Computed values

According to PBEsol, the band of the Si-O stretch of O bonded to Mg and Si (one mode per cell) at the reacting site after the step O-SiMe3* + MgCp2 → O-Mg(C5H5)* + Si(C5H5)Me3 (earlier: SiMe3(NMe2) binds at O-H and loses NMe2 as HNMe2) on Q³ α-cristobalite SiO$_2$(101) surface (4.9 SiOH nm⁻²) (computational cell 1.6 nm² in area) (remark: not checked against measurements; the product may have lower forms; rough, from few k-points) has an absolute IR intensity A per cell (E ∥ surface, both directions summed) of 110 km/mol.